Simulation summary

AMSET without the carriers' screening of phonons (r²SCAN's bands fitted to HSE06's, with spin-orbit coupling) run on Ca₃Mg₂Cu₂As₄ (P3̄m1) finished: electron drift mobility μ computed using AMSET at a carrier density of 10¹⁹ cm⁻³ and 300 K = 65 cm2/V·s